Calculated properties

We ran PBEsol + non-self-consistent spin-orbit coupling on rescaled r2SCAN geometries on a freestanding 1.06-nm-thick (110)-oriented thin film of IrAl intermetallic in No. 221 (5 layers of atoms, upper face decorated with ordered nitrogen adatoms at an areal density of 7.9 nm⁻²) and found that its density of states at the Fermi level (per atom of the conductor) is 0.397 states/(eV atom).
When a free-standing 1.55 nm diameter [111] nanowire of RhAl in Pm-3m (74 atoms per repeat, as Al37Rh37) is calculated with PBEsol on rescaled r2SCAN geometries (remark: a slightly lower magnetic state may exist), the density of states at the Fermi level is 0.720 states/(eV atom).
We ran RPBE on rescaled r2SCAN geometries on a free-standing 3.08 nm thick (10-10) film of MoP in P-6m2 (22 atomic layers, unlike faces with the top one P-terminated) and found that its density of states at the Fermi level is 0.492 states/(eV atom).
When a freestanding 1.42-nm-thick (110)-oriented thin film of NiAl intermetallic in No. 221 (7 monolayers) is calculated with r²SCAN, the density of states at the Fermi level is 0.466 states/(eV atom).
We ran PBEsol + non-self-consistent spin-orbit coupling on rescaled r2SCAN geometries on a free-standing [111] nanowire (d = 1.09 nm) of PtAl intermetallic in No. 198 (wire stoichiometry Al$_{27}$Pt$_{27}$, 54 atoms in the 1D unit cell) (remark: partly reconstructed from the ideal cut) and found that its density of states at the Fermi level is 0.466 states/(eV atom).
When a free-standing [100] nanowire (d = 0.47 nm) of RuSi (ruthenium silicide) in No. 221 (wire stoichiometry Ru$_{2}$Si$_{2}$, 4 atoms in the 1D unit cell) is calculated with PBEsol + non-self-consistent spin-orbit coupling on rescaled r2SCAN geometries, the density of states at the Fermi level is 1.13 states/(eV atom).
When a free-standing [001] nanowire (d = 0.65 nm) of CuAl$_{2}$ intermetallic in No. 140 (wire stoichiometry Al$_{7}$Cu$_{4}$, 11 atoms in the 1D unit cell) is calculated with RPBE on rescaled r2SCAN geometries (remark: partly reconstructed from the ideal cut), the density of states at the Fermi level is 0.400 states/(eV atom).
We ran RPBE on rescaled r2SCAN geometries on a freestanding 0.78-nm-thick (111)-oriented thin film of RuAl intermetallic in No. 221 (9 atomic layers thick, Al-terminated top and bottom, top side covered with 6.5 ordered Cl adatoms per nm²) and found that its density of states at the Fermi level (per atom of the conductor) is 0.576 states/(eV atom).
When a freestanding 3.08-nm-thick (111)-oriented thin film of Ag in No. 225 (13 monolayers) is calculated with RPBE on rescaled r2SCAN geometries, the density of states at the Fermi level is 0.288 states/(eV atom).
When a free-standing [111] nanowire (d = 0.94 nm) of Mo in No. 229 (12 atoms per period) is calculated with RPBE on rescaled r2SCAN geometries (remark: functionals differ widely on its moments), the density of states at the Fermi level is 1.28 states/(eV atom).
When randomly distributed substitutional Si on Co sites in CoSi$_{2}$ (cobalt silicide) in No. 225 (36% of Co sites, equivalent to 12.1 per 100 total lattice sites) is calculated with PBEsol (remark: a cell changed shape, which a film might not allow), the density of states at the Fermi level is 0.29 states/(eV atom).
When a freestanding 0.91-nm-thick (010)-oriented thin film of TiSi (titanium silicide) in No. 62 (5 monolayers) is calculated with PBEsol on rescaled r2SCAN geometries, the density of states at the Fermi level is 0.335 states/(eV atom).
We ran RPBE on rescaled r2SCAN geometries on a free-standing 1.13 nm thick (110) film of MoSi2 in I4/mmm (5 atomic layers) and found that its density of states at the Fermi level is 0.315 states/(eV atom).
We ran LDA on PBEsol geometries on amorphous Mo3Al (melt-quenched) (remark: a learned potential made the glass) and found that its density of states at the Fermi level is 0.71 states/(eV atom) and its energy above the Pm-3n crystal is 0.411 eV/atom.
We ran LDA on PBEsol geometries on randomly distributed N interstitials in NiSi$_{2}$ (nickel silicide) in No. 225 (concentration of 5.8 per 100 host sites) (remark: not fully relaxed) and found that its density of states at the Fermi level is 0.26 states/(eV atom).
We ran PBEsol + non-self-consistent spin-orbit coupling on rescaled r2SCAN geometries on a freestanding 0.44-nm-thick (0001)-oriented thin film of NbSi$_{2}$ (niobium silicide) in No. 180 (2 monolayers) and found that its density of states at the Fermi level is 0.557 states/(eV atom).